Calculated properties

formula  space group  system  theory  result
Ca2GaAlO5  Pnma  -  HSE06  calculated VBM–CBM gap 4.56 eV
La3BiO6  No. 206  -  HSE06  net magnetization 0.00 Bohr magnetons per atom
PtCu2Be9  No. 115  H_i defect  r²SCAN  E_bind (single H interstitial) -1.02 eV; relaxation volume of one H interstitial 3.4 Å3; change in total magnetic moment of the cell on adding one H atom 0.00 μ_B
Na6Ca(SO4)4  No. 5  -  r2SCAN+rVV10  calculated VBM–CBM gap 6.06 eV